HSE06 ΔSCF on r2SCAN+rVV10 geometries run on amorphous SiO2 with a surface OH density of 4.1 nm⁻², C atom (in C12H34N4Zr; bonded to 3 H and C; 1.3 Å above the adsorbate-free surface's top heavy atom; one of 3 alike) of reacted Zr(NEtMe)4 (turned into C12H34N4Zr (with H2 from the slab, on O)), 0.69 nm⁻² coverage (remark: its lab check passed, but had no case like this; one small patch, and a learned potential made the glass; the surface is metastable, as it has a lower form; other products may be lower) finished: binding energy Eb of the carbon 1s level with respect to the vacuum level of the surface without adsorbates (calibrated to one measured line) = 290.66 eV